DFT results

Within GGA-PBEsol, TaC (space group P-6m2) (on the lattice of TaN) is found to have an average nearest-neighbor distance of 2.216 Å and an average of the 6 shortest interatomic distances from the C site of 2.216 Å. CsCl-type MnHg was studied in GGA-PBE, where its formation energy from the elements equals 0.28 eV/atom. Experimentally, MnHg (Pm-3m) has a formation enthalpy of -1 kcal/mol. In3GaAs4 (space group P-43m) was studied in PBE+D3, where its formation energy from the elements equals -0.27 eV/atom. hexagonal NaGaSeTe (space group P-6m2, No. 187) was studied in PBE+D3(BJ) (remark: doubtful), where its mean atomic volume equals 29.5 Å3/atom. Within GW (G₀W₀@PBE), trigonal Ga2CS (space group P3m1, No. 156) is found to have a computed band gap of 1.91 eV. trigonal Ga5AlP4As2 (space group P3m1, No. 156) (+0.8% uniaxial strain along [11-20]) was studied in GGA-PBEsol, where its computed minimum vertical band gap equals 0.791 eV. Ga3Al3N5As (space group Cm) was studied in GGA-PBEsol, where its average of the 4 shortest interatomic distances from the As site equals 2.298 Å. A sheet of CdSMoO6 was studied in GGA-PBEsol, where its electron affinity χ equals 5.62 eV.